Crystal; Case; Method; Remark; Result
oxygen vacancy near the a-SiO₂/a-InGaZnO₄ interface (model 2); 3.0 Å into the amorphous SiO2 from interface 2, at a site bonded to 2 Si; TASK; "one site in one model; one charge is only metastable; the same calculation in HSE06 missed its lab check"; defect level (+2/+1) above EV of a-InGaZnO₄ 2.86 eV
complex of one oxygen vacancy and 2 fluorine atoms near the a-Al₂O₃/a-InGaZnO₄ interface; 0.2 Å into the amorphous InGaZnO4 from interface 1; HSE06; "one site in one model; this method missed its lab check"; defect level (+2/0) above EV of a-InGaZnO₄ 1.34 eV